We ran r2SCAN on Bi₂Ge₂O₇ (110) [C2/m] (5.7 Å film) and found that its conduction band minimum below the vacuum level is 3.6 eV.
We ran HISS on a neutral missing tin atom in Hf₅AlSn₂ [C2/c] (32-atom cell) and found that its average DOS within approximately ±0.4 eV of the Fermi level is 0.632 states/eV per atom.
When a scandium substitutional on barium in tetragonal BaO₂ (5% Sc) is calculated with r2SCAN+D3(BJ), the total spin magnetic moment of the cell is 1 Bohr magnetons and the highest spin magnetic moment among all atomic sites is 0.679 Bohr magnetons.
When a hydrogen substitutional on oxygen in tetragonal SrCuO₂ (1 in 16) is calculated with r2SCAN, the unit-cell parameter a is 3.911 angstrom, the c-axis length is 3.443 angstrom, the average distance from the impurity site to the 2 nearest atoms is 1.873 angstrom and the lattice volume change on a per-atom basis is 0.073 %.
We ran LDA on a neutral missing oxygen atom (site 3 of 3) in Y₃PO₃ [P1̄] (28-atom cell, from the pure elements) (remark: doubtful: it includes the strain energy of another functional's geometry) and found that its formation energy is 7.0 eV.
We ran WC on IrSiTe (010) [P2₁/c] (12.5 Å film) (remark: doubtful: it includes the strain energy of another functional's geometry) and found that its E_surf is 1.6 J m⁻².
We ran TM on an indium substitutional on tin in MgGa₂SnN₄ [I4̄2m] (1 in 4) (remark: doubtful: it includes the strain energy of another functional's geometry) and found that its ΔE_sub is 1.8 eV.
When a neutral missing selenium atom (site 2 of 2) in Cd₅Zn₅S₈Se₂ [Cm] (40-atom cell, from the pure elements) is calculated with r2SCAN+D3(BJ) (remark: doubtful: it includes the strain energy of another functional's geometry), the formation energy is 3.3 eV.
When BaSr₃S₄ (110) [P4/mmm] (6.1 Å film) is calculated with r2SCAN+D3(BJ), the ionization potential (IP) is 4.4 eV.
We ran TM on neutral antisite iron on the palladium sublattice (site 4 of 5) in TaFePd₁₄ [P4/mmm] (32-atom cell) and found that its average DOS within approximately ±0.4 eV of the Fermi level is 0.905 states/eV per atom, its spin polarisation near the Fermi level is -14.02 %, its total spin magnetic moment of the cell is 11.98 Bohr magnetons and its highest spin magnetic moment among all atomic sites is 3.259 Bohr magnetons.
We ran TASK on TaIrSi (001) [Pnma] (14.5 Å film) and found that its vacuum work function is 4.2 eV.
We ran r2SCAN+rVV10+SOC on CaPtH₄ [Immm] and found that its calculated smallest direct gap is 1.680 eV.
We ran PBEsol on CoTi₂Ge₂ (100) [P4/mbm] (9.1 Å film) and found that its average DOS within approximately ±0.2 eV of the Fermi level is 0.582 states/eV per atom.
When Ru₂Ni₃AlSi₄ [Cmmm] is calculated with r2SCAN, the formation energy is -0.5 eV per atom.
When RbNaO (100) [P4/nmm] (10.1 Å film) is calculated with HSE06, the average distance from each atom to its closest neighbor is 2.489 angstrom, the film thickness measured between the outermost atomic centers is 8.942 angstrom and the shortest interatomic distance d_min is 2.212 angstrom.
We ran HSE06 on Ta₃Mo (010) [P2₁/m] (9.2 Å film) (remark: doubtful: it includes the strain energy of another functional's geometry) and found that its E_surf is 2.8 J m⁻².